Calculated properties

compound	symmetry	system	functional	remark	theoretical band-gap energy [eV]	lab value
RaGaAs	P3m1	-	HISS	-	0.69	-
MoTi2Sb	P4/mmm, #123	-	DFT-HSE06	-	0.00	-
MnTa3	P4/mmm, #123	(110)-oriented surface, 8.8 Å film	DFT-PBEsol	-	0.00	-
Pb5SSe2Te2	Imm2	(010) surface, 9.3 Å film	DFT-r2SCAN	-	0.94	-
InNbO4	C2	-	TASK	-	3.77	-
MoHf2Si2	P4/mbm, #127	-	HISS	-	0.00	-
ZnO	Pbca	-	HSEsol	-	2.42	ZnO (wurtzite, P63mc): band gap = 3.2 eV
ordered Hf0.5Ti0.5TaCr	C2/m, #12	-	DFT-HSE06	-	0.00	-
BeCs4P2	R-3m, #166	(11-20)-oriented surface, 14.9 Å film	HLE17	-	0.90	-
TiCdTeO6	P312, #149	-	DFT-HSE06	-	3.88	-
ordered AgNbSe2.5S0.5	Amm2, #38	-	DFT-PBEsol	-	0.00	-
Sc3RhNi2Sn3	P-62m	(10-10) surface, 6.3 Å film	DFT-PBEsol	-	0.00	-
RbNbI2Cl4	P-1	-	DFT-r2SCAN	-	1.46	-
PtTa5	C2/m, #12	(100)-oriented surface, 9.6 Å film	DFT-HSE06	-	0.00	-
PtSTe	P21/m, #11	(001)-oriented surface, 13.4 Å film	HSE12+SOC	-	0.00	-
Rh5Cr	Cmmm, #65	(010)-oriented surface, 5.6 Å film	DFT-PBEsol	-	0.00	-
CuSmSb2	P4/nmm, #129	-	DFT-HSE06	-	0.00	-
Sr4O3	P-43m, #215	-	GW (G0W0 from HSE06)	-	1.10	-
InP	P42/mnm, #136	(100)-oriented surface, 10.8 Å film	DFT-HSE06	-	1.82	bulk InP (phase not stated): band gap = 1.35 eV (direct, approximate)
VGaO4	Cmcm, #63	(110)-oriented surface, 4.6 Å film	HSE03	-	3.76	-
InSe	-	(001)-oriented film, about 9 Å thick	DFT-HSE06	-	0.00	-
Ag2K	P63/mmc, #194	(10-10)-oriented surface, 14.9 Å film	r2SCAN+D3(BJ)-ATM	-	0.00	-
CuMgCa	P-62m, #189	-	DFT-PBEsol	-	0.00	-
B19 AuTi	-	(100)-oriented surface, 9.2 Å film	DFT-HSE06	-	0.00	-
ZnNa2PH	P21/m, #11	(100)-oriented surface, 12.0 Å film	DFT-r2SCAN	-	1.39	-
ordered In0.75Al0.25As0.75P0.25	P4/mmm, #123	-	DFT-HSE06	-	0.00	-
AuZr2Ge2	P4/mbm, #127	(100)-oriented surface, 3.4 Å film	DFT-HSE06	-	0.00	-
CoTeI	Pmmn, #59	two-dimensional crystal, 3 layers	PBEsol+DMFT	-	0.00	-
IrRuLaP2	P4/nmm, #129	(100)-oriented surface, 8.4 Å film	DFT-PBEsol	-	0.00	-
SnZnCa	F-43m, #216	(110)-oriented surface, 4.7 Å film	DFT-HSE06	-	0.00	-
ZnTi2Ge3	-	(110)-oriented film, about 8 Å thick (on the ordered crystal's own axes), with Mn for the outermost Ti	DFT-PBEsol	-	0.00	-
Au3AgSb4Te4	Cm, #8	-	DFT-HSE06	doubtful: it relaxed to a cell whose proportions differ from the given one's by over 8%	0.00	-